Simulation summary

InGaAl2P4 [P-4m2] (2 + 2 superlattice) was studied in DFT (PBE), where its mass per unit volume equals 3.399 g/cm^3, its mean nearest-neighbour (NN) spacing equals 2.411 Å, its lattice parameter a equals 3.968 Å, its unit-cell edge length c equals 22.48 Å, its average distance from Ga to its 4 nearest neighbors equals 2.406 Å and its average distance from In to its 4 nearest neighbors equals 2.543 Å.

Within DFT (PBEsol), HfZrCr2C2N2 [P3m1] (1 + 1 superlattice) (remark: not the ground state) is found to have a mass per unit volume of 8.328 g/cm^3, a mean nearest-neighbour (NN) spacing of 2.137 Å, a lattice parameter a of 3.023 Å, a unit-cell edge length c of 10.72 Å, an average distance from Zr to its 6 nearest neighbors of 2.305 Å and an average distance from Hf to its 6 nearest neighbors of 2.262 Å.

Zr2S2SeTe [Cm] was studied in r²SCAN+D3(BJ), where its mass per unit volume equals 4.878 g/cm^3, its mean nearest-neighbour (NN) spacing equals 2.638 Å, its lattice parameter a equals 25.96 Å, its lattice constant b equals 3.748 Å, its unit-cell edge length c equals 6.526 Å and its angle between the a and c axes of the conventional cell equals 103.7 °.

Within DFT (PBE), Sc2In2AlGaN6 [Pmm2] (2 + 2 superlattice) is found to have a mass per unit volume of 6.119 g/cm^3, a mean nearest-neighbour (NN) spacing of 2.163 Å, a lattice parameter a of 3.153 Å, a lattice constant b of 4.564 Å, a unit-cell edge length c of 18.87 Å and an average distance from Al to its 6 nearest neighbors of 2.166 Å.

Within DFT (PBE), TiWAl2Co2 [P-4m2] (2 + 2 superlattice) is found to have a mass per unit volume of 8.308 g/cm^3, a mean nearest-neighbour (NN) spacing of 2.490 Å, a lattice parameter a of 4.879 Å, a unit-cell edge length c of 6.777 Å, an average distance from Co to its 6 nearest neighbors of 2.383 Å and an average distance from Al to its 6 nearest neighbors of 2.468 Å.

Within DFT (PBEsol), ordered Sn0.75Si0.125Ge0.125 [P-4m2] (1 + 1 superlattice) is found to have a mass per unit volume of 5.410 g/cm^3, a mean nearest-neighbour (NN) spacing of 2.693 Å, a lattice parameter a of 4.445 Å, a unit-cell edge length c of 12.63 Å, an average distance from Si to its 4 nearest neighbors of 2.644 Å and an average distance from Ge to its 4 nearest neighbors of 2.676 Å.

Within DFT (PBEsol), Mg3AsP [P3m1] (1 + 1 superlattice) is found to have a mass per unit volume of 2.954 g/cm^3, a mean nearest-neighbour (NN) spacing of 2.622 Å, a lattice parameter a of 4.199 Å, a unit-cell edge length c of 6.583 Å, an average distance from As to its 7 nearest neighbors of 2.732 Å and an average distance from P to its 7 nearest neighbors of 2.693 Å.

ZnGeAsP [P-4] (2 + 2 superlattice) was studied in r2SCAN meta-GGA, where its mass per unit volume equals 4.783 g/cm^3, its mean nearest-neighbour (NN) spacing equals 2.383 Å, its lattice parameter a equals 5.557 Å, its unit-cell edge length c equals 10.97 Å, its average distance from P to its 4 nearest neighbors equals 2.364 Å and its average distance from As to its 4 nearest neighbors equals 2.430 Å.

Cs2Ca2Br3Cl3 [P-6m2] (1 + 1 superlattice) was studied in DFT (PBE), where its mass per unit volume equals 3.041 g/cm^3, its mean nearest-neighbour (NN) spacing equals 3.025 Å, its lattice parameter a equals 7.835 Å, its unit-cell edge length c equals 7.107 Å, its average distance from Br to its 2 nearest neighbors equals 2.904 Å and its average distance from Cl to its 2 nearest neighbors equals 2.740 Å.

CuPt-ordered In0.5Al0.5P was studied in DFT (PBE), where its mass per unit volume equals 3.599 g/cm^3, its mean nearest-neighbour (NN) spacing equals 2.427 Å, its lattice parameter a equals 4.048 Å, its unit-cell edge length c equals 19.87 Å and its average distance from Al to its 4 nearest neighbors equals 2.426 Å.

Hf2TaNbC2N2 [R3m] (1 + 1 superlattice) was studied in DFT (PBE), where its mass per unit volume equals 12.28 g/cm^3, its mean nearest-neighbour (NN) spacing equals 2.241 Å, its lattice parameter a equals 3.192 Å, its unit-cell edge length c equals 31.40 Å, its average distance from Nb to its 6 nearest neighbors equals 2.256 Å and its average distance from Ta to its 6 nearest neighbors equals 2.242 Å.

ordered Si0.75Sn0.25 [P3m1] was studied in r2SCAN meta-GGA, where its mass per unit volume equals 3.586 g/cm^3, its mean nearest-neighbour (NN) spacing equals 2.423 Å, its lattice parameter a equals 4.027 Å, its unit-cell edge length c equals 6.693 Å and its average distance from Si to its 4 nearest neighbors equals 2.461 Å.

YInAlN3 [P3m1] was studied in DFT (PBEsol), where its mass per unit volume equals 6.431 g/cm^3, its mean nearest-neighbour (NN) spacing equals 2.235 Å, its lattice parameter a equals 3.232 Å, its unit-cell edge length c equals 7.784 Å and its average distance from Y to its 6 nearest neighbors equals 2.339 Å.

Hf2ZrTiO8 [P-4m2] (1 + 1 superlattice) was studied in DFT (PBEsol), where its mass per unit volume equals 8.146 g/cm^3, its mean nearest-neighbour (NN) spacing equals 2.022 Å, its lattice parameter a equals 3.520 Å, its unit-cell edge length c equals 10.27 Å, its average distance from Zr to its 4 nearest neighbors equals 2.047 Å and its average distance from Ti to its 4 nearest neighbors equals 1.983 Å.

Within DFT (PBEsol), ZrTiWN3 [P3m1] is found to have a mass per unit volume of 9.814 g/cm^3, a mean nearest-neighbour (NN) spacing of 2.149 Å, a lattice parameter a of 3.064 Å, a unit-cell edge length c of 7.596 Å and an average distance from W to its 6 nearest neighbors of 2.155 Å.

Within DFT (PBEsol), Cd2Hg2SeSTe2 [Pmm2] (1 + 1 superlattice) is found to have a mass per unit volume of 6.753 g/cm^3, a mean nearest-neighbour (NN) spacing of 2.649 Å, a lattice parameter a of 4.427 Å, a lattice constant b of 8.868 Å, a unit-cell edge length c of 6.215 Å and an average distance from S to its 4 nearest neighbors of 2.580 Å.

Within DFT (PBE), AlInGaP2As [Pmm2] (2 + 2 superlattice) is found to have a mass per unit volume of 4.101 g/cm^3, a mean nearest-neighbour (NN) spacing of 2.435 Å, a lattice parameter a of 4.056 Å, a lattice constant b of 12.14 Å, a unit-cell edge length c of 11.46 Å and an average distance from In to its 4 nearest neighbors of 2.575 Å.

Nb6IrAu [P-4m2] (2 + 2 superlattice) was studied in DFT (PBE), where its mass per unit volume equals 11.17 g/cm^3, its mean nearest-neighbour (NN) spacing equals 2.650 Å, its lattice parameter a equals 5.201 Å, its unit-cell edge length c equals 10.40 Å, its average distance from Au to its 12 nearest neighbors equals 2.926 Å and its average distance from Ir to its 12 nearest neighbors equals 2.889 Å.

Within r2SCAN meta-GGA, Mg2Cu2SnSb [P-4m2] (1 + 1 superlattice) is found to have a mass per unit volume of 5.881 g/cm^3, a mean nearest-neighbour (NN) spacing of 2.672 Å, a lattice parameter a of 4.348 Å, a unit-cell edge length c of 6.217 Å, an average distance from Sn to its 4 nearest neighbors of 2.671 Å and an average distance from Sb to its 4 nearest neighbors of 2.673 Å.

Within DFT (PBE), Mg3S2Se [P-3m1] is found to have a mass per unit volume of 3.181 g/cm^3, a mean nearest-neighbour (NN) spacing of 2.647 Å, a lattice parameter a of 3.760 Å, a unit-cell edge length c of 9.212 Å and an average distance from Mg to its 6 nearest neighbors of 2.659 Å.

ordered WSe0.25Te1.75 [Pm] was studied in rev-vdW-DF2, where its mass per unit volume equals 9.492 g/cm^3, its mean nearest-neighbour (NN) spacing equals 2.690 Å, its lattice parameter a equals 6.069 Å, its lattice constant b equals 3.506 Å, its unit-cell edge length c equals 14.04 Å and its angle between the a and c axes of the conventional cell equals 90.04 °.

Ta3Nb3C2N4 [Pmm2] (2 + 2 superlattice) was studied in DFT (PBEsol), where its mass per unit volume equals 11.51 g/cm^3, its mean nearest-neighbour (NN) spacing equals 2.209 Å, its lattice parameter a equals 2.964 Å, its lattice constant b equals 8.564 Å, its unit-cell edge length c equals 10.25 Å and its average distance from Nb to its 6 nearest neighbors equals 2.231 Å.

Within DFT (PBE), ordered In0.5Ga0.5P [Pca2_1] (2 + 2 superlattice) is found to have a mass per unit volume of 4.362 g/cm^3, a mean nearest-neighbour (NN) spacing of 2.430 Å, a lattice parameter a of 6.980 Å, a lattice constant b of 8.117 Å, a unit-cell edge length c of 6.625 Å and an average distance from In to its 4 nearest neighbors of 2.567 Å.

CaLa [P4/mmm] (1 + 1 superlattice) was studied in DFT (PBEsol), where its mass per unit volume equals 4.019 g/cm^3, its mean nearest-neighbour (NN) spacing equals 3.607 Å, its lattice parameter a equals 3.607 Å, its unit-cell edge length c equals 5.682 Å, its average distance from Ca to its 12 nearest neighbors equals 3.748 Å and its average distance from La to its 12 nearest neighbors equals 3.748 Å.